Calculated properties

Task: estimate the DFT-HSE06 result for huntite-type neodymium gallium borate.
Answer: HSE06 bulk modulus 190 GPa, G$_{HSE06}$ 64 GPa and Young's modulus E from the HSE06 hybrid functional 173 GPa

Q: What does DFT-r2SCAN give for cubic MgCuAs in #216?
A: The heat of formation is -0.40 eV per atom.

Q: What does DFT-r2SCAN give for rhombohedral TbNi₁₂B₆ in #166?
A: The mass density is 8.23 g/cm^3, the formation energy with respect to competing phases is -33 meV/atom and the N(E$_F$) is 0.47 per eV per atom.

Task: estimate the DFT-HSE06 result for Rb3AuGe4 in Pmmn.
Answer: computed minimum direct band gap 1.50 eV and computed E$_g$ (with SOC) 1.23 eV

Q: What does r²SCAN+U+rVV10 give for Ti2SnO6 in Pbcn?
A: The mass density is 5.35 g/cm^3 and the formation energy with respect to competing phases is 10 meV/atom.

Task: estimate the r²SCAN+rVV10 result for monoclinic SnSb$_4$Te in #10.
Answer: magnetic moment 0.00 μB/atom

Q: What does r²SCAN+U give for cubic SrCu$_3$Mn$_4$O$_{12}$ in #204?
A: The energy separation between spin-up and spin-down conduction band minima is 1.45 eV.

Task: estimate the r²SCAN+rVV10 result for zinc blende cadmium selenide(211).
Answer: surface energy σ 0.61 J/m^2